rev-vdW-DF2 run on loss of one H atom from adsorbed PH₂ to the surface, forming PH* and H*, on Si-terminated Mo₃Si(110) finished: dTS(P-H), breaking bond = 1.80 Å, modulus of the imaginary harmonic frequency of the transition structure on a rigid slab = 151 1/cm, Bader charge on the adsorbate in the transition state (net) = -0.78 e, zero-point energy correction to the forward activation energy = -0.08 eV
rev-vdW-DF2 run on the reaction PH* → H* + P* on Si-terminated IrSi(011) (axes b < a < c) finished: dTS(P-H), breaking bond = 2.00 Å, modulus of the imaginary harmonic frequency of the transition structure on a rigid slab = 287 1/cm, Bader charge on the adsorbate in the transition state (net) = -0.28 e, zero-point energy correction to the forward activation energy = -0.07 eV